First-principles data

Within DFT-r2SCAN, Ta interstitial at the 90° Shockley partial dislocation in Si (#227) (Burgers vector 1/6⟨112⟩, line along ⟨110⟩, glide plane (111), core structure: glide set, with the single-period reconstruction, one defect per 15.4 Å of line) is found to have a shortest interatomic distance to Ta at the core in charge state 0 of 2.38 Å, a Löwdin charge on Ta at the dislocation core in charge state 0 of 0.17 e, a Hirshfeld μ(Ta), core site, charge state 0 of 0.47 μB, a distance of the lowest-energy site from the dislocation core centre, charge state 0 of 1.1 Å and a ΔV/V (Voronoi) of its most favorable site in the clean core (q = 0) of 2.1 %.